First-principles data

pristine copper (100) substrate, N atom (bonded to 2 C and Si, and to Cu of the surface) of intact adsorbed SiMe3(NMe2), areal coverage of 0.99 per square nanometer
functional: RPBE ΔSCF on r2SCAN+rVV10 geometries
remark: not checked against measurements; the hole is probably overscreened in this small cell
core-level N 1s binding-energy shift (relative to N bonded to 2 C and Si in gaseous SiMe3(NMe2), after adding the adsorbate-free surface's work function): -0.04 eV

single Hf adatom on bare CoSi2(111), ending in a Si-Co-Si trilayer
functional: rev-vdW-DF2
remark: the same calculation in r2SCAN+rVV10 missed its lab check on metal adatoms
adsorption energy from the free atom (negative if bound): -7.272 eV

the aqueous oxidation of the Si-Si bond of SiF-Si at a corner of a ten-atom cage cut from silicon and capped with H, as on a (111) face (a cluster model of silicon) by H2SO5, 3 further explicit waters, etchant at 1 mol/L, its parts already together, one-step oxidation
functional: ωB97M-V/C-PCM//B3LYP-D4
remark: this method missed its lab check
Gibbs energy of the reactant complex relative to the separated reactants (25 °C): 34.2 kJ/mol
Gibbs energy of the transition state relative to the separated reactants (2 Si-O bonds form, Si-Si breaks, O-O breaks and 2 H transfers, 25 °C): 140.5 kJ/mol
Gibbs energy of the product complex relative to the separated reactants (25 °C): -472.4 kJ/mol

antiparallel bilayer of MgCl2 on PtSe2 with its upper layer shifted 7/12 of the cell's long diagonal from AbC CbA stacking, sites lettered from the bottom, anions upper-case, strained to a shared lattice, AbC AcB at 1/3
functional: r2SCAN+rVV10
remark: not checked against measurements
energy relative to AbC AcB stacking: 4.41 meV per unit cell
interlayer spacing between the facing atomic planes: 3.267 Å
electrostatic potential step (vacuum above minus below): 146.3 mV

gas-phase insertion TaH3Cp2 + GeH2 → TaH2(GeH3)Cp2
functional: ωB97X-D3(BJ)
activation entropy at 298 K and 1 bar (from separated reactants, singlet path): -157.3 J/(mol K)
zero-point contribution to the activation enthalpy (from separated reactants, singlet path): 11.5 kJ/mol

surface reaction CH3NH2_ads → CH3_ads + NH2_ads on Ni2Al3(10-11), Al termination
functional: optB88-vdW//rev-vdW-DF2
remark: the same calculation in rev-vdW-DF2 missed its lab check
activation barrier from the adsorbed reactant: 1.61 eV
energy of the transition state relative to the gas-phase reactant: 0.29 eV

α-cristobalite SiO2(101) with 4.9 single silanols per nm², C atom (in a molecule with no bond to the surface; bonded to 2 H and 2 C; one of 2 alike) of intact adsorbed (1,3-cyclohexadiene)(methylcyclopentadienyl)iridium, coverage 0.61 per nm²
functional: r2SCAN on r2SCAN+rVV10 geometries
Bader charge of C (ground state): 0.06 e
Bader charge of C (with the core hole, counting its charge): -1.07 e
adsorbate's gain of Bader electrons with the core hole (which overstates the charge transfer): 0.05
range of the initial-state C 1s shifts over the like atoms (highest less lowest): 0.10 eV

pristine (111) facet of Ag, ordered monolayer of the thiol C12H23F3S (R-SH → RS* + ½ H2, R = 12,12,12-trifluorododecyl)
functional: rev-vdW-DF2
remark: this kind of calculation missed its lab check; without the metal adatoms that real thiolates bind
packing density with the lowest energy per molecule (out of 3.47, 3.97 and 4.63): 3.47 molecules/nm²

Sn ad-cluster of 6 atoms on Ir(111), lowest total energy among the structures sampled, no cluster-surface reaction
functional: PBEsol
remark: the same calculation in r2SCAN+rVV10 missed its lab check; a larger cell may hold a lower, longer shape; the program warned about an electronic state
binding energy per atom against free atoms (positive if bound): 5.01 eV

amorphous multicomponent oxide with In, Ga and Zn cations in a mole ratio of 10:1:1, Ga atom (neighbours O at 1.80, 1.87, 1.87 and 1.88 Å; nearest metal In at 3.09 Å; 2.67 Å from the defect) at interstitial H (charge +1; as a hydroxyl; nearest metals In at 2.6 Å, Ga at 2.7 Å, In at 2.7 Å, In at 3.3 Å and In at 3.4 Å)
functional: HSE06 ΔSCF on r2SCAN geometries
remark: not checked against measurements; a learned potential made the glass; includes a lasting rearrangement of the glass; without the cell's charged background, about 0.2 eV higher per unit of positive charge
core-level Ga 2p binding-energy shift (relative to its element's mean in the defect-free film): 0.40 eV

GaAs (gallium arsenide) in F-43m, Cu substituting for Ga at the Ga core of an intrinsic (vacancy-type) Frank partial, 1/3⟨111⟩ partial dislocation, line along ⟨110⟩, fault in the (111) plane, core configuration of lowest energy found, periodic images of the defect 16.0 Å apart along the line
functional: r2SCAN
remark: this method missed its lab check in Si
binding energy to the dislocation (positive if they attract, Fermi level at mid-gap, charge 0 at the core and -2 in the bulk): 0.90 eV
binding energy to the dislocation (positive if they attract, charge 0): 1.34 eV
binding energy to the dislocation (positive if they attract, charge -1): 0.83 eV
binding energy to the dislocation (positive if they attract, charge -2): 0.64 eV

the gas-phase reaction W(CO)5(NCMe) → W(CO)4(NCMe) + CO, NCMe: acetonitrile
functional: a collision-limit estimate on CCSD(T)//PBE0-D3(BJ)
remark: not checked against measurements
log10 of an upper bound on the high-pressure rate constant in s⁻¹ (200 °C): -0.2
log10 of an upper bound on the high-pressure rate constant in s⁻¹ (300 °C): 3.1
log10 of an upper bound on the high-pressure rate constant in s⁻¹ (400 °C): 5.4

O interstitial near the SiO2/4H-SiC(11-20) interface, distance to interface 2 = 1.0 Å, in a-SiO2, CN(Si) = 2 at q = +2, CN(Si) = 2 at q = -2
functional: HISS
remark: one site in one model; its rebonding leaves an atom further out short of a bond; the same calculation in HSE06 missed its lab check
transition level above valence band of 4H-SiC (0/-2): 2.90 eV

periclase (magnesium oxide), Ag_Mg, charge +1, spin 1, about Oh symmetry, nucleus: Mg with 6 O at 2.06 to 2.11 Å, 4.25 Å from the atom with the most spin, mean of 6 alike
functional: PBEsol on HSE06 geometries
remark: the isotropic part lacks core polarization
isotropic ²⁵Mg hyperfine coupling a: -1.12 MHz
axial ²⁵Mg hyperfine coupling b (A∥ = a + 2b): -0.27 MHz

an As vacancy with added 2 H near the interface of Al2O3 on As-terminated GaAs(001), 0.7 Å into the GaAs from interface 1, the upper As-terminated (001) face of GaAs against Al2O3
functional: HSE06
remark: one site in one model; one charge is only metastable; this method missed its lab check
transition level above valence band of GaAs (0/-1): -0.06 eV

gas-phase dissociative electron attachment e⁻ + Hf(NMe2)3(SMe) → Hf(NMe2)2(SMe)⁻ + NMe2
functional: B2GP-PLYP-D3(BJ)//ωB97X-D3(BJ)
remark: not checked against measurements
thermochemical threshold energy at 0 K: 3.97 eV

bixbyite indium oxide, nearest-neighbor Sn_In–O_i pair, charge state +1, C1 symmetry
functional: PBEsol at r2SCAN's lattice
bond length O-O (at the defect): 1.473 Å

bare NiSi (010) substrate (Pnma axes, b < a, c), surface Ni atom (bonded to 6 Si, and to Ti of the adsorbate; 1.5 Å below the adsorbate-free surface's top heavy atom; one of 2 alike) beside intact adsorbed TiI4, areal coverage of 0.89 per square nanometer
functional: r2SCAN+rVV10
remark: the thin slab distorts; the surface is metastable, as it has a lower form; partly dissociated, with a bond stretched by over 18%; at best metastable, as a reacted form is lower
shortest bond length Ni-Si: 2.30 Å
longest bond length Ni-Si: 2.48 Å
bond length Ni-Ti (to the adsorbate): 3.16 Å

an interstitial N2 molecule in amorphous In-Ga-Zn oxide (In:Ga:Zn = 1:1:4), mean over sites beside voids
functional: HISS
remark: a learned potential made the glass; not checked against measurements; a lower hop is often missed; one hop doesn't show how mobile it is
lowest single-hop barrier (charge 0, N2 moves to another place): 1.76 eV

amorphous In-Ga-Zn oxide (In:Ga:Zn = 1:4:1), O atom (bonded to 3 Ga; 2.33 Å from the defect) at interstitial H (charge -1; as H on metal; nearest metals Ga at 1.8 Å, In at 1.9 Å, Ga at 2.2 Å, Ga at 3.2 Å and Ga at 3.3 Å)
functional: r2SCAN
remark: not checked against measurements; a learned potential made the glass; usually not the lowest form at this charge; includes a lasting rearrangement of the glass; without the cell's charged background, about 0.2 eV higher per unit of positive charge; with the core hole its sign may differ
initial-state O 1s binding-energy shift (relative to its element's mean in the defect-free film): 0.17 eV
initial-state O 1s binding-energy shift (relative to the same atom without the defect): -0.40 eV

the reaction Al(CH3)2Br* → Al(CH3)Br* + CH3* on Al-terminated D023-ZrAl3(110)
functional: harmonic transition-state theory on RPBE//rev-vdW-DF2
remark: no saddle, as the path falls straight to the products
log10 of the forward rate constant in s⁻¹ (200 °C): 13.0
log10 of the forward rate constant in s⁻¹ (300 °C): 13.1
log10 of the forward rate constant in s⁻¹ (400 °C): 13.1
log10 of the backward rate constant in s⁻¹ (300 °C, per site at unit coverages): 10.2
log10 of the reaction probability per collision from the gas (300 °C): -0.2

Al(CH3)2Cl_ad on the NiAl(110) facet terminated by both Al and Ni and already bearing CH2CHCH2 at a surface density of 3.2 nm⁻², supercell area of 0.94 nm²
functional: rev-vdW-DF2
remark: this method missed its lab check on clean surfaces
adsorption energy (negative if bound): -1.12 eV
change in adsorption energy from the clean surface (positive if weaker): 0.04 eV

SiH2I2* → SiH2I* + I* on Si-terminated tetragonal MoSi2(112) with 5.6 I/nm² preadsorbed, supercell area of 1.24 nm²
functional: rev-vdW-DF2
remark: the barrier may be far too high, as the path may not begin at the reactant's lowest pose; the surface itself rearranges; the layer rearranges into a higher form than its reference, and a lower one may exist; the search may have missed a lower arrangement of the layer
Si-I distance in the transition state (breaking bond): 3.05 Å
magnitude of the transition state's imaginary frequency (rigid slab): 92 cm-1
net Bader charge on the adsorbate in the transition state: -0.24 e
zero-point correction to the forward barrier: -0.05 eV

BN in F-43m, Sc on B's site
functional: r2SCAN
Bader charge of the Sc atom (defect charge 0): 1.76 e